Calculated properties

wurtzite Al0.75Sc0.25N with Ga on 33.3% of the cation sites, stress-free, one quasi-random Al20Ga16Sc12N48 cell, single domain by LDA (remark: the same calculation in r2SCAN+rVV10 missed its lab check) => piezoelectric constant d33 12.8 pm/V, piezoelectric constant d31 -5.0 pm/V, piezoelectric constant d15 -3.4 pm/V, piezoelectric constant d33,f of a clamped film (along c) 7.70 pm/V
Mg-Zr co-doped wurtzite AlN with 8.33% Mg and 8.33% Zr on the cation sites, 0 GPa, Al40Mg4Zr4N48 quasirandom supercell, single configuration, one polar domain by HSE06 (remark: the same calculation in r2SCAN+rVV10 missed its lab check) => piezoelectric constant d33 9.2 pm/V, piezoelectric constant d31 -3.5 pm/V, piezoelectric constant d15 -3.0 pm/V, piezoelectric constant d33,f of a clamped film (along c) 6.45 pm/V
wurtzite Ga0.75Sc0.25N with B on 16.7% of the cation sites, stress-free, one quasi-random Ga28Sc12B8N48 cell, single domain by r2SCAN (remark: the same calculation in r2SCAN+rVV10 missed its lab check) => piezoelectric constant d33 8.5 pm/V, piezoelectric constant d31 -3.6 pm/V, piezoelectric constant d15 -2.1 pm/V, piezoelectric constant d33,f of a clamped film (along c) 5.24 pm/V
polar orthorhombic (Pca21) ZrO2 with N on 1.56% of the anion sites and F on 1.56% of the anion sites, fully relaxed Zr32O62NF supercell, single-domain, x_1 along the long axis and x_3 along P, with P referenced to fluorite by r2SCAN (remark: not checked against measurements) => piezoelectric constant d33 -1.5 pm/V, piezoelectric constant d31 -3.7 pm/V, piezoelectric constant d32 -2.9 pm/V, piezoelectric constant d15 -3.7 pm/V, piezoelectric constant d24 8.3 pm/V, piezoelectric constant d33,f of a clamped film (along c) -3.46 pm/V